First-principles data

- baddeleyite (zirconium oxide), interstitial fluorine atom paired with an interstitial hydrogen atom (F_i–H_i), defect charge of 0: DFT-r2SCAN (remark: such values missed their lab check) defect-induced change in the 1s binding energy of one oxygen atom 3.5 Å from the center of the defect (initial-state model, relative to the perfect crystal) -0.04 eV, defect-induced change in the 1s binding energy of one oxygen atom 3.6 Å from the center of the defect (initial-state model, relative to the perfect crystal) 0.04 eV, defect-induced change in the 1s binding energy of one oxygen atom 4.0 Å from the center of the defect (initial-state model, relative to the perfect crystal) -0.11 eV, defect-induced change in the 1s binding energy of one oxygen atom 4.3 Å from the center of the defect (initial-state model, relative to the perfect crystal) 0.18 eV, defect-induced change in the 1s binding energy of one oxygen atom 5.5 Å from the center of the defect (initial-state model, relative to the perfect crystal) -0.14 eV
- monoclinic (P21/c) Hf0.5Zr0.5O2 with Ga on 6.25% of the cation sites and compensating vacancies on 1.56% of the O sites, clamped to the polar phase's (111) plane at -2% biaxial strain, in its own lowest orientation, one quasi-random Hf15Zr15Ga2O63 cell: r2SCAN+rVV10 (remark: not checked against measurements; the monoclinic phase is strongly distorted) shortest axis of the pseudocubic unit cell 5.032 angstrom, b_pc (a_pc ≤ b_pc ≤ c_pc) 5.150 angstrom, longest pseudocubic lattice parameter 5.319 angstrom
- aqueous conversion of [Zn(N2H4)(H2O)5]²⁺ (octahedral, singlet, ligand bound by 1 amine N) to [Zn(N2H4)(H2O)4]²⁺ (trigonal bipyramidal, singlet, ligand bound by 1 amine N), balanced by liquid water; ligand, in any protonation state: hydrazine: ωB97M-V/SMD//B3LYP-D4 with no outer waters (remark: not checked against measurements) standard-state Gibbs free energy change (25 °C) 8.1 kJ mol⁻¹
- amorphous In-Zn-O with In:Zn = 1:1, O atom (neighbours In at 2.10 Å (which has 6 O), In at 2.18 Å (5 O), In at 2.20 Å (6 O), In at 2.22 Å (6 O)), no defects, quench #1: r2SCAN ΔSCF (remark: not checked against measurements; a learned potential made the glass) ΔBE(O 1s) relative to the O mean in the defect-free film -0.07 eV